formula  system  theory  remark  minimum Al–O bond length [Å]  max. Al-O bond distance [Å]
Al2O3(0001) (α phase, clean surface)  surface Al atom (bonded to 5 O; 1.5 Å below the adsorbate-free surface's top heavy atom; one of 2 alike) beside reacted SiHCl3 (split into Cl2HSi (on Al and O) and Cl (on Al)), coverage 0.73 per nm²  r2SCAN+rVV10  other products may be lower  1.78  1.89